Calculated properties

At the PBEsol level, TmIn3 (space group Pm-3m) shows an enthalpy of formation of -0.43 eV per atom.
According to HSE12, the orthorhombic titanium tin antimonide TiSnSb (010) surface (space group Fddd) (12.1 Å film) has a vacuum work function of 4.05 eV.
According to HSE06, substitutional O on the N site (next to 2 Hf and 4 Ti) in tetragonal ordered Hf0.75Ti0.25N (space group P4/mmm) (1 in 16) has an energy of substitution of -1.51 eV.
At the PBEsol level, the (001) surface of YbFe4Ge2 (space group P42/mnm) (9.4 Å film) shows an average nearest-neighbour interatomic distance of 2.438 Å, a slab thickness d between the centres of the outermost atoms of 8.072 Å and a closest atom–atom distance of 2.320 Å.
At the HISS+SOC level, the tetragonal Ca4BiTe2Br (100) surface (space group I4/mmm) (9.4 Å film) shows a calculated bandgap of 1.74 eV.
In experiments on VOCl (Pmmn), the band gap is 2.0 eV. According to LDA+U, orthorhombic VOCl (space group Pmmn) has a calculated bandgap of 1.69 eV.
According to HISS, a two-dimensional structure of rhombohedral GeSbTe3 (space group R-3) (1 layer) has a calculated bandgap of 1.39 eV.
According to r2SCAN, rhombohedral ordered Ta0.5Nb0.5Mo6 (space group R-3) has a density of states within about 0.4 eV of the Fermi energy of 0.519 states/eV per atom and an E_mix (ref. NbMo6 and TaMo6, both R-3) of -0.221 meV atom⁻¹.
According to vdW-DF3-opt2, a neutral Zr-on-Pt antisite defect (next to 3 Se and 3 Te) in trigonal ZrPt2Se4Te2 (space group P3m1) (36-atom cell, from the pure elements) (remark: doubtful: it includes the strain energy of another functional's geometry) has a ΔE_f of -1.48 eV.
At the r2SCAN level, the (110) surface of MgFeIr2 (space group Fm-3m) (4.3 Å film) (remark: doubtful) shows a vacuum work function of 4.29 eV.
At the PBEsol+DMFT level, the tetragonal yttrium manganese boride YMn2B2 (100) surface (space group I4/mmm) (3.4 Å film) shows a largest persistent d-electron local moment in the paramagnet of 2.880 μ_B and a highest instantaneous on-site magnetic moment of the d electrons of 3.225 μ_B.
At the HSE06 level, a neutral Bi vacancy in rhombohedral lead bismuth sulfide PbBi2S4 (space group R-3m) (28-atom cell) (remark: doubtful: a missing or small moment may come from starting with too little spin, or none) shows a calculated gap between the highest occupied and lowest unoccupied levels of 0.000 eV.
At the HSE06 level, Ti2C (space group P-3m1) shows a density of states within about 0.2 eV of the Fermi energy of 0.455 states/eV per atom and an average v_F of 3.903 10⁵ m/s.
At the PBEsol+DMFT level, the tetragonal manganese nickel phosphide MnNiP (100) surface (space group P4/nmm) (8.4 Å film) shows a largest persistent d-electron local moment in the paramagnet of 3.683 μ_B and a highest instantaneous on-site magnetic moment of the d electrons of 3.804 μ_B.
According to r2SCAN+rVV10, a sheet of ZrReS4 (space group C2/m) (1 layer) (remark: doubtful: the cells may differ in a second way, such as a distortion that only some of them made, so their differences needn't come from the stated change) has a calculated bandgap of 0.00 eV.
At the r2SCAN+rVV10 level, substitutional Al on the Zn site in orthorhombic cobalt palladium zinc oxide CoPdZnO4 (space group Imma) (1 in 4) (remark: doubtful: the run may have ended in a false, metastable or unconverged electronic or spin state) shows a density of states within about 0.4 eV of the Fermi energy of 0.445 states/eV per atom, a spin polarization around the Fermi energy of -17.49 % and a total magnetic moment per cell of 8.08 μ_B.
At the LDA level, the orthorhombic Al2SSe2 (100) surface (space group Imm2) (11.4 Å film) (remark: doubtful: it includes the strain energy of another functional's geometry) shows a surface energy γ of 0.57 J m-2.
At the PBE0-1/3 level, a neutral Se vacancy (site 2 of 3) in Hg3Se2Te (space group Pmm2) (24-atom cell) shows a calculated maximum gap around the Fermi energy of 1.385 eV and a calculated gap between the highest occupied and lowest unoccupied levels of 1.385 eV.
According to PBEsol, the monoclinic cesium silver selenide CsAg3Se2 (100) surface (space group C2/m) (7.6 Å film) has an E_vac − E_CBM of 3.24 eV.
At the r2SCAN level, substitutional Ti on the Ta site (5-fold site) in monoclinic potassium tantalum oxide KTaO3 (space group C2/m) (12.5% Ti) shows an a of 9.614 Å, a cell parameter along the b axis of 8.433 Å, a cell length c of 7.812 Å, an average of the 5 shortest interatomic distances from the doping site of 1.932 Å and a ΔV_atom/V_atom of -0.392 %.
According to HSE06, substitutional Br on the Te site in rocksalt GaTe (space group Fm-3m) (1 in 27) has an energy of substitution of -0.29 eV.
According to TM, substitutional Cd on the Ca site in rocksalt CaO (1 in 16) has an energy of substitution of 3.67 eV.
At the r2SCAN+SOC level, substitutional Zn on the Pt site in cubic intermetallic YPtPdIn (space group F-43m) (1 in 8) shows a density of states within about 0.4 eV of the Fermi energy of 0.453 states/eV per atom.
According to PET-OMat-S (machine-learned potential), monoclinic zirconium niobium nickel phosphide ZrNbNiP (space group P21/m) has an average volume per atom of 15.6 Å^3/atom.
At the HSE06 level, substitutional Se on the Br site in orthorhombic Li5NBr2 (space group Immm) (1 in 8) shows a calculated maximum gap around the Fermi energy of 2.533 eV, a calculated gap between the highest occupied and lowest unoccupied levels of 0.336 eV, a total magnetic moment per cell of 1 μ_B and a largest on-site spin moment of 0.514 μ_B.
At the r2SCAN level, the orthorhombic niobium nickel silicide NbNiSi (100) surface (space group Pnma) (9.3 Å film) shows a surface energy γ of 3.02 J m-2.
According to GW (G0W0@r2SCAN), substitutional Cu on the Cd site in triclinic CdGe2O5 (space group P-1) (1 in 4) has a calculated maximum gap around the Fermi energy of 3.848 eV and a calculated gap between the highest occupied and lowest unoccupied levels of 3.848 eV.
According to HISS+SOC, a (100)-oriented film of potassium calcium bromide K2CaBr4 (about 12 Å thick (on the ordered crystal's own axes), with I for the outermost Br) has a calculated bandgap of 5.15 eV.
At the vdW-DF-cx level, substitutional Se on the S site (site 1 of 4) in trigonal tin platinum sulfide SnPtS4 (space group P-3m1) (1 in 24) (remark: doubtful: it includes the strain energy of another functional's geometry) shows an energy of substitution of 0.39 eV.
Measurements on CuInTe2 (chalcopyrite, I-42d) find a band gap of 0.95 eV (298 K). At the SG4 level, rhombohedral copper indium telluride CuInTe2 (space group R3m) shows a calculated bandgap of 0.00 eV.
At the HSE06 level, the trigonal InGeO3 (10-10) surface (space group P-31m) (9.2 Å film) shows a calculated lowest direct band-gap energy E_dir of 2.507 eV.
At the PBEsol level, rhombohedral Np2NSb (space group R-3m) shows a longitudinal sound speed in the polycrystalline material of 2.985 km/s, a S-wave velocity of the polycrystalline material of 1.187 km/s and a Debye temperature from elastic constants of 149.6 K.